{"compound": "bare TiN(100) versus amorphous SiO2 with 4.1 OH per nm²", "system": "initial uptake of trimethylaluminium with no inhibitor, precursor at 10 Pa", "method": "transition-state theory on rev-vdW-DF2//r2SCAN+rVV10 (no better than guessing on published processes)", "remark": "this method missed its lab check on sticking probabilities; first steps on ideal surfaces, not a film's selectivity; one patch of a glass that a learned potential made; the limits are for a further step that takes 1 s or no time; the slab has a lower form; this approach missed its lab check on selectivity; uptake on TiN(100) may be too high", "lower limit of the base-10 logarithm of the rate of uptake on TiN(100) relative to that on SiO₂ at 250 °C": -7.1, "lower limit of the base-10 logarithm of the rate of uptake on TiN(100) relative to that on SiO₂ at 350 °C": -7.0, "upper bound on log10(r_TiN(100)/r_SiO₂) at 250 °C": 0.0, "upper bound on log10(r_TiN(100)/r_SiO₂) at 350 °C": -3.8}